Calculated properties

According to r2SCAN meta-GGA, Ag1 Cd1 Na1 S2 (P3m1) has a high-frequency relative permittivity of 6.04, a min. optical phonon freq. (Γ point) of 44 cm^-1 and a maximum zone-center phonon frequency with LO-TO splitting of 266 cm^-1. At the HSE06 hybrid DFT level, beta-K2CO3 shows a high-frequency relative permittivity of 2.20, a min. optical phonon freq. (Γ point) of 65 cm^-1 and a maximum zone-center phonon frequency with LO-TO splitting of 1554 cm^-1. At the r2SCAN meta-GGA level, Cs3BiF6 (Fm-3m) shows a high-frequency relative permittivity of 2.27, a min. optical phonon freq. (Γ point) of -88 cm^-1 and a maximum zone-center phonon frequency with LO-TO splitting of 468 cm^-1. At the r2SCAN meta-GGA level, F6 K2 Sn1 (P-3m1) shows a high-frequency relative permittivity of 2.06, a min. optical phonon freq. (Γ point) of -23 cm^-1 and a maximum zone-center phonon frequency with LO-TO splitting of 600 cm^-1. At the r2SCAN meta-GGA level, Ba2 Bi1 Cl1 (R-3m) shows a high-frequency relative permittivity of 6.85. According to r2SCAN meta-GGA, Cs2 F6 Sn1 (P-3m1) has a high-frequency relative permittivity of 2.25. According to r2SCAN meta-GGA, Cs2 F6 Ge1 (Fm-3m) has a high-frequency relative permittivity of 2.02, a min. optical phonon freq. (Γ point) of 64 cm^-1 and a maximum zone-center phonon frequency with LO-TO splitting of 618 cm^-1. According to r2SCAN meta-GGA, Cu1 P2 Y1 Zn1 (P3m1) has a high-frequency relative permittivity of 15.60, a min. optical phonon freq. (Γ point) of 86 cm^-1 and a maximum zone-center phonon frequency with LO-TO splitting of 349 cm^-1. According to r2SCAN meta-GGA, Ba2 Cl1 Sb1 (R-3m) has a high-frequency relative permittivity of 6.16. At the r2SCAN meta-GGA level, Be1 Cd3 Te4 (P-43m) shows a high-frequency relative permittivity of 7.43. According to r2SCAN meta-GGA, F6 Hf1 Rb2 (P-3m1) has a high-frequency relative permittivity of 2.17. At the r2SCAN meta-GGA level, Ge1 Hg1 Se4 Tl2 (I-42m) shows a high-frequency relative permittivity of 9.19.